Task: estimate the PBEsol on HSE06 geometries result for a Zr_Hf-Y_Hf pair in monoclinic HfO2 (charge +1, spin 1, about C1 symmetry, nucleus: Hf with 7 O at 2.06 to 2.18 Å, 2.17 Å from the atom with the most spin) (remark: the isotropic part lacks core polarization).
Answer: ¹⁷⁷Hf isotropic hyperfine parameter a_iso -6.83 MHz and ¹⁷⁷Hf dipolar HFC A_dip (A∥ = A_iso + 2A_dip) -0.15 MHz